Task: estimate the DFT-r2SCAN result for a Ti atom (bonded to 1 O at 2.05 Å and 5 N at 2.08 to 2.12 Å; bonded to the added O; 2.1 Å into the electrode from the electrode's outer plane) at O on N's site (in the electrode's outer plane) in a stack of TiN(001)/a-HfO$_{2}$/TiN(001) stack (remark: one small model of the interface; the stack has a lower, rebuilt form).
Answer: net atomic charge of Ti from Bader analysis of the ground state 1.86 e

Q: What does r2SCAN+rVV10 give for lone Ti atom on a substrate-free pristine 1H-MoTe$_{2}$ single layer (where it lands)?
A: The net atomic charge of Ti from Bader analysis is 0.93 e, the Hirshfeld atomic spin moment, Ti is 2.31 Bohr magnetons, the total spin moment of the cell is 4 Bohr magnetons and the shortest Ti–Te distance d$_{min}$ is 2.69 Å.